Calculated properties

1. tetragonal BaMg₄Ge₃ in P4/mmm: LDA density of states within about 0.4 eV of the Fermi level 0.167 states/eV per atom
2. Ba2AgGa4Ge3 in C222: HSE06 density of states within about 0.4 eV of the Fermi level 0.285 states/eV per atom
3. tetragonal Pt₉ZnSn₂ in P4/mmm: r²SCAN+SOC density of states within about 0.4 eV of the Fermi level 0.500 states/eV per atom
4. tetragonal Mg₂ScGe in P4/mmm: LDA density of states within about 0.4 eV of the Fermi level 0.363 states/eV per atom
5. tetragonal Mo₃B₂ in P4/mbm, Zr substituting for Mo (12-fold site), 1 in 18: PBEsol density of states within about 0.4 eV of the Fermi level 0.530 states/eV per atom
6. trigonal CoSn₈ in P31m, neutral Sn interstitial, 27-atom cell: HSE06 density of states within about 0.4 eV of the Fermi level 0.372 states/eV per atom
7. tetragonal MgRu₂B₂ in P4/mbm: PBEsol density of states within about 0.4 eV of the Fermi level 0.390 states/eV per atom
8. trigonal Pt₂SeS₃ in P3̄m1: rev-vdW-DF2 density of states within about 0.4 eV of the Fermi level 0.165 states/eV per atom, energy of mixing from PtSe2 and PtS2 in the P-3m1 structure 4.322 meV/atom
9. tetragonal TiMoCu in P4/nmm: optB88-vdW density of states within about 0.4 eV of the Fermi level 0.601 states/eV per atom
10. tetragonal Ag₅Cu₃ in P4/mmm, Pb substituting for Ag (site 2 of 3), 1 in 20: r²SCAN+SOC (remark: doubtful) density of states within about 0.4 eV of the Fermi level 0.298 states/eV per atom
11. A15 Nb₃Ge in Pm3̄n: HSE06 density of states within about 0.4 eV of the Fermi level 0.925 states/eV per atom
12. monoclinic Pd₂Cu₃ in C2/m, neutral vacant Cu site (site 1 of 2), 30-atom cell: r2SCAN density of states within about 0.4 eV of the Fermi level 0.398 states/eV per atom